Calculated properties

gaseous SiMe(OEt), name: ethoxo(methyl)silicon; binary-encounter-Bethe (BEB) theory on Hartree-Fock orbitals with an ωB97M-V threshold (remark: this method missed its lab check); peak value of the total electron ionisation cross-section Q_ion: 13.1 Å²
gaseous ZnEt2(SMe2), name: (dimethyl sulfide)diethylzinc; binary-encounter-Bethe (BEB) theory on G0W0 levels//ωB97X-D3(BJ) (remark: this method missed its lab check); peak value of the total electron ionisation cross-section Q_ion: 25.4 Å²
gaseous GaMe2(AsH3), name: (arsine)dimethylgallium; binary-encounter-Bethe (BEB) theory on G0W0 levels//ωB97X-D3(BJ) (remark: this method missed its lab check); peak value of the total electron ionisation cross-section Q_ion: 16.1 Å²
gaseous SiCl3(OMe), name: trichloro(methoxy)silane; binary-encounter-Bethe (BEB) theory on G0W0 levels//ωB97X-D3(BJ) (remark: this method missed its lab check); peak value of the total electron ionisation cross-section Q_ion: 16.8 Å²